DFT results

| Crystal | Symmetry | Case | Functional | Result |
|---|---|---|---|---|
| rhombohedral CaCr₂HfO₆ | R3, no. 146 | - | r²SCAN | lattice parameter a 5.283 Å; lattice parameter c 13.69 Å |
| stannite-type Cu₂CdGeTe₄ | - | Bi at the Te position, 1-in-16 replacement | r²SCAN | lattice parameter a 6.173 Å; lattice parameter c 12.08 Å; average distance from the dopant site to its 4 nearest neighbors 2.717 Å; relative variation of the volume per atom 0.376 % |
| orthorhombic TaW₄Mo₃ | Pmmm, no. 47 | - | r²SCAN | lattice parameter a 3.175 Å; unit-cell edge length b 4.493 Å; lattice parameter c 8.980 Å |
| CdGaBiTe | Cm | - | r²SCAN | lattice parameter a 7.862 Å; unit-cell edge length b 4.538 Å; lattice parameter c 7.973 Å; crystal density 6.413 g/cm^3; mean NN distance 2.743 Å; mean Ga–neighbor distance (4 nearest neighbors) 2.743 Å |
| orthorhombic CdZn₇O₈ | Pmm2, no. 25 | N at the O position (site 1 of 5), 1-in-16 replacement | r²SCAN | lattice parameter a 3.259 Å; unit-cell edge length b 13.19 Å; lattice parameter c 4.561 Å; average distance from the dopant site to its 4 nearest neighbors 1.949 Å; relative variation of the volume per atom -0.076 % |
| tetragonal Y₂Pt₄InGa₃ | P-4m2, no. 115 | - | r²SCAN | lattice parameter a 4.103 Å; lattice parameter c 11.26 Å |
| stannite Cu₂ZnGeS₄ | - | Ca at the Cu position, 1-in-10 replacement | r²SCAN | lattice parameter a 5.320 Å; lattice parameter c 10.85 Å; average distance from the dopant site to its 4 nearest neighbors 2.641 Å; relative variation of the volume per atom 3.705 % |
| trirutile NiTa₂O₆ | - | Sn at the Ta position, 1-in-8 replacement | r²SCAN | lattice parameter a 4.716 Å; lattice parameter c 9.101 Å; average distance from the dopant site to its 6 nearest neighbors 2.055 Å; relative variation of the volume per atom -0.297 % |
| tetragonal La₂PdCu₃Ge₄ | P-4m2, no. 115 | - | r²SCAN | lattice parameter a 4.312 Å; lattice parameter c 9.929 Å |
| tetragonal HgBa₂CuO₄ | P4/mmm, no. 123 | Au at the Cu position, 1-in-4 replacement | r²SCAN | lattice parameter a 3.946 Å; lattice parameter c 9.661 Å; average distance from the dopant site to its 4 nearest neighbors 2.040 Å; relative variation of the volume per atom 3.099 % |
| PuRu2Si2 | I4/mmm | - | GGA-PBEsol | lattice parameter a 4.098 Å; lattice parameter c 9.691 Å; crystal density 10.25 g/cm^3; mean NN distance 2.521 Å; separation of the closest pair of atoms 2.362 Å |
| FeCo7 | Fm-3m | Mn substituting for Fe, 1 in 4 | GGA-PBEsol | lattice parameter a 6.957 Å; average distance from the dopant site to its 12 nearest neighbors 2.465 Å; relative variation of the volume per atom -0.097 % |